Calculated properties

Crystal  Symmetry  Functional  Result
Np₃AgRb₂O₁₂  R-3m  DFT-r2SCAN  n-type DOS effective mass 19 mₑ; Nc at 300 K 2.1e+21 cm^-3; splitting between the lowest and second-lowest conduction bands 0.00 eV; hole mass 9.4 mₑ; density of states effective mass of holes 6.1 mₑ; valence-band effective DOS at 300 K 3.7e+20 cm^-3
TaFeSe₂  P2₁/c  r²SCAN+rVV10  density of states at the Fermi level with spin-orbit coupling 0.15 per eV per atom